* 5-layer stack of WS2 in AbA BcB CbC BcB AbA stacking, sites labeled bottom to top, uppercase for anions and lowercase for cations: r²SCAN+rVV10 lattice constant (fixed at the monolayer value) 3.173 Å